LaNiAl2 (Cmcm) by r2SCAN+rVV10 => DOS within ~0.2 eV of EF 0.534 states/eV per atom
NbRh5 (Cmmm), -1.2% biaxial strain in the (001) plane by r2SCAN+SOC => DOS within ~0.2 eV of EF 0.746 states/eV per atom, strain-induced change in total energy 5.780 meV/atom, direction-averaged in-plane stress σip (positive for tension) -5.576 GPa
RhNi3 (#221) by SCAN => DOS within ~0.2 eV of EF 1.146 states/eV per atom, mean carrier speed at the Fermi energy 3.157 10⁵ m/s, degree of spin polarisation around EF -64.79 %, maximum spin magnetic moment on a single atom 0.939 μ_B
Co3Ru3NbTa (#99) by TM => DOS within ~0.2 eV of EF 1.046 states/eV per atom
AgPt3Pd (#15) by GGA-PBEsol => DOS within ~0.2 eV of EF 1.462 states/eV per atom, GH 56.85 GPa, VRH Young's modulus 157.7 GPa, Poisson's ratio νH in the Hill approximation 0.387, polycrystalline longitudinal elastic wave velocity vl 4.195 km s⁻¹, vt (polycrystal) 1.801 km s⁻¹
CuLaTe (#187), on the lattice of LaPdTe by r2SCAN+rVV10 => DOS within ~0.2 eV of EF 0.221 states/eV per atom, mean carrier speed at the Fermi energy 3.665 10⁵ m/s
Ti2GeO (#160) by r2SCAN+rVV10 => DOS within ~0.2 eV of EF 0.563 states/eV per atom, mean carrier speed at the Fermi energy 2.834 10⁵ m/s
V2Ta Laves phase (#227) by GGA-PBEsol => DOS within ~0.2 eV of EF 1.514 states/eV per atom, direction-averaged ωp 3.447 eV, orientationally averaged ρλ figure of merit 8.768 10⁻¹⁶ Ω m²
ZnTi2La (#123) by GGA-PBEsol (remark: doubtful) => DOS within ~0.2 eV of EF 0.879 states/eV per atom, free-carrier plasma energy in the c direction 2.546 eV
AuKCs2F6 (#225), on the lattice of Cs2KCuF6 by OFR2 (remark: doubtful: a missing or small moment may come from starting with too little spin, or none) => DOS within ~0.2 eV of EF 0.978 states/eV per atom
Ti2Rh (I4/mmm), -1.2% biaxial strain in the (001) plane by GGA-PBEsol (remark: doubtful: the average over energy may be far from the value at the Fermi level itself, and can even change the other way) => DOS within ~0.2 eV of EF 0.451 states/eV per atom
Nb4Se3S (P-6m2) by GGA-PBEsol (remark: doubtful: the average over energy may be far from the value at the Fermi level itself, and can even change the other way) => DOS within ~0.2 eV of EF 0.527 states/eV per atom
NbTiC2 (#160) by r2SCAN+rVV10 => DOS within ~0.2 eV of EF 0.462 states/eV per atom, mean carrier speed at the Fermi energy 3.326 10⁵ m/s
Ga7Ag (#225) by HSE12 => DOS within ~0.2 eV of EF 0.254 states/eV per atom
Mo4GeSn3 (#187) by HSE => DOS within ~0.2 eV of EF 0.452 states/eV per atom
Ru2MoSi (#123) by WC => DOS within ~0.2 eV of EF 0.604 states/eV per atom, mean carrier speed at the Fermi energy 5.138 10⁵ m/s
TaNbWMo (F-43m) by GGA-PBEsol => DOS within ~0.2 eV of EF 0.599 states/eV per atom, mean carrier speed at the Fermi energy 7.800 10⁵ m/s, direction-averaged ωp 8.170 eV, orientationally averaged ρλ figure of merit 6.696 10⁻¹⁶ Ω m²
TaHfK2O6 (#225) by GGA-PBEsol => DOS within ~0.2 eV of EF 0.522 states/eV per atom, GH 98.89 GPa, VRH Young's modulus 248.8 GPa, stiffness matrix element C11 382.8 GPa, stiffness matrix element C12 65.28 GPa, stiffness matrix element C44 71.32 GPa
Y2SiSe (#123), on the lattice of Sc2SiSe by r²SCAN => DOS within ~0.2 eV of EF 0.174 states/eV per atom, mean carrier speed at the Fermi energy 6.400 10⁵ m/s, direction-averaged ωp 3.478 eV, intraband plasma frequency ωp (E ∥ ab) 3.391 eV, free-carrier plasma energy in the c direction 3.648 eV, orientationally averaged ρλ figure of merit 29.57 10⁻¹⁶ Ω m²
AuRbS (#187), on the lattice of RbAgS by GGA-PBEsol => DOS within ~0.2 eV of EF 0.066 states/eV per atom
W4Rh (R-3m) by vdW-DF-C09 => DOS within ~0.2 eV of EF 1.153 states/eV per atom
Y3LaSb2Se2 (#6) by r2SCAN+SOC => DOS within ~0.2 eV of EF 0.400 states/eV per atom
LaYSi2 (#26) by GGA-PBEsol => DOS within ~0.2 eV of EF 0.670 states/eV per atom, GH 53.72 GPa, VRH Young's modulus 132.8 GPa, Poisson's ratio νH in the Hill approximation 0.236, polycrystalline longitudinal elastic wave velocity vl 5.511 km s⁻¹, vt (polycrystal) 3.239 km s⁻¹
SnHfCu (#186) by GGA-PBEsol => DOS within ~0.2 eV of EF 0.350 states/eV per atom, direction-averaged ωp 3.145 eV, intraband plasma frequency ωp (E ∥ ab) 2.232 eV, free-carrier plasma energy in the c direction 4.439 eV, orientationally averaged ρλ figure of merit 22.95 10⁻¹⁶ Ω m², basal-plane ρλ 42.83 10⁻¹⁶ Ω m²